First-principles data

Mg_Si in 4H-silicon carbide (space group P6₃mc) (4H, spin-3/2 defect in the +1 charge state at the quasicubic silicon site, symmetry close to C_3v) was studied in HSE06, where its net spin on all the C atoms equals 2.77 electrons, its net spin on all the Mg atoms equals 0.15 electrons and its net spin on all the Si atoms equals 0.08 electrons.